Simulation summary

Sn₅Se₄Te (R3̄m), same cell size and shape as Pb₅Se₄Te | HISS | calculated smallest valence-to-conduction band gap at the same k-point: 0.170 eV; vs experiment: unstrained SnSe0.8Te0.2 (alloy, Pnma): optical gap = 0.6 eV (298 K, Te content approximately 20%, near solubility limit)
In₃AlN₄ (R3m) | GFN1-xTB (tight binding) | lowest q = 0 optical phonon frequency ν_opt (minus sign if imaginary): 50.25 cm-1